Simulation summary

Calculations on gaseous SnCl3(OMe) (name: trichloro(methoxo)tin) with ωB97M-V without VV10//ωB97X-D3(BJ) yield a dipole moment of 1.47 D.
Calculations on gaseous GaC7H19N2, the monomer of Ga2(C7H17N2)2H4 (C7H17N2 has SMILES CN(C)CC(C)(C)C[NH-]) (from the crystal with space group P21/c, 2 formula units per primitive cell) with rev-vdW-DF2 yield a dipole moment of 4.44 D.
Calculations on gaseous SnCl3(NMe2) (name: trichloro(dimethylamido)tin) with ωB97M-V without VV10//ωB97X-D3(BJ) yield a dipole moment of 2.72 D.
With ωB97M-V without VV10//ωB97X-D3(BJ), we obtain for gaseous Ga(NH2) (name: amidogallium) a dipole moment of 0.58 D.